First-principles data

crystal; case; functional; remark; molecular adsorption energy (negative if bound) [eV]
bare ruthenium(0001); "methoxo(methyl)bis(methylcyclopentadienyl)hafnium adsorbed on a full inhibitor layer of trimethoxy(propyl)silane (bound by Si(nPr)(OMe)3 → SiC6H15O3* + ½ H2; 1.9 per nm²), 1.57 nm² cell"; r2SCAN+rVV10; not checked against measurements; -0.81
amorphous SiO2 with 4.1 OH per 100 Å² of surface; "(1-ethyl-1,4-cyclohexadiene)(ethylbenzene)ruthenium adsorbed on a full inhibitor layer of acetic acid (bound by AcOH + OH* → C2H3O2* + H2O; 3.4 per nm²), less one molecule per cell,, 1.45 nm² cell"; optB88-vdW//r2SCAN+rVV10; "not checked against measurements; crowded by its periodic images; one patch of a glass that a learned potential made; the slab has a lower form"; -1.16
clean TiN(100) surface; "(2,4-dimethylpentadienyl)(ethylcyclopentadienyl)ruthenium adsorbed on a full inhibitor layer of bis(dimethylamino)dimethylsilane (bound by SiMe2(NMe2)2 → SiC4H12N* + C2H6N*; 1.1 per nm²), 1.78 nm² cell"; optB88-vdW//r2SCAN+rVV10; "not checked against measurements; its electronic state is in doubt"; -0.87
amorphous HfO2 with 6.7 OH per 100 Å² of surface; "(cyclopentadienyl)tris(dimethylamido)hafnium adsorbed on a full inhibitor layer of aniline (bound by aniline + OH* → C6H6N* + H2O; 4.2 per nm²), less one molecule per cell,, 1.19 nm² cell"; ωB97M-V//r2SCAN+rVV10; "not checked against measurements; one patch of a glass that a learned potential made"; -0.94
bare tungsten(110); "tetrakis(dimethylamido)hafnium adsorbed on a full inhibitor layer of hexanethiol (bound by HexSH → C6H13S* + ½ H2; 6.1 per nm²), less one molecule per cell,, 1.48 nm² cell"; r2SCAN+rVV10; "not checked against measurements; the reference layer relaxed to a lower form"; -0.75
bare Cu(111); "H2O adsorbed on a full inhibitor layer of acetic acid (bound by AcOH → C2H3O2* + ½ H2; 6.7 per nm²), 1.48 nm² cell"; r2SCAN+rVV10; "this method missed its lab check on layers' densities and losses; includes a rearrangement of the surface"; -0.49
AlN(0001), with NH2 on three in four of the top Al atoms and NH3 on the rest; bis(dimethylamino)dimethylsilane adsorbed, 1.00 nm² cell; ωB97M-V//r2SCAN+rVV10; "not checked against measurements; the polar slab has an unscreened field"; -0.68
bare molybdenum(110); "bis(tert-butylimido)bis(dimethylamido)molybdenum adsorbed on a full inhibitor layer of aniline (bound by aniline → C6H6N* + ½ H2; 2.6 per nm²), 1.54 nm² cell"; rev-vdW-DF2//r2SCAN+rVV10; not checked against measurements; -0.76
amorphous Al2O3 with 7.2 OH per 100 Å² of surface; FC6H4NH2 adsorbed, 1.11 nm² cell; HSE06-D3(BJ)//r2SCAN+rVV10; "not checked against measurements; one patch of a glass that a learned potential made; the slab has a lower form"; -1.49
non-crystalline Si3N4 with 4.3 surface NH2 and 4.3 surface NH per square nanometer; "bis(2,4-dimethylpentadienyl)ruthenium adsorbed on a full inhibitor layer of acetylacetone (enol) (bound by Hacac + NH2* → C5H7O2* + NH3; 3.4 per nm²), 1.16 nm² cell"; HSE06-D3(BJ)//r2SCAN+rVV10; "not checked against measurements; one patch of a glass that a learned potential made; the slab has a lower form"; -0.71
amorphous TiO2 with 4.1 OH per nm²; "H2 adsorbed on a full inhibitor layer of aniline (bound by aniline + OH* → C6H6N* + H2O; 2.7 per nm²), 1.46 nm² cell"; optB88-vdW//r2SCAN+rVV10; "r2SCAN+rVV10 missed its lab check on layers' densities and losses; one patch of a glass that a learned potential made"; -0.19